ωB97M(2)//PBE0-D3(BJ) gives the gas-phase reaction WO(OiPr)4 → W(O)H(OiPr)3 + Me2CO (remark: not checked against measurements) a one-step enthalpy of the transition state relative to the reactants at 298 K of 171.9 kJ mol⁻¹.